Calculated properties

single Co adatom on the Cu(111) surface whose outermost layer is one-quarter Zn / r²SCAN+rVV10 (remark: the added element's arrangement is assumed) / d$_{min}$(adatom–Cu) at the lowest-energy adsorption site 2.37 angstrom / h$_{ad}$ at the global-minimum site (zero at the clean surface's outermost atom) 1.69 angstrom / Bader charge at the lowest-energy site 0.20 e / abs(m$_{s}$) of the adatom from Hirshfeld partitioning, lowest-energy adsorption site 2.11 μB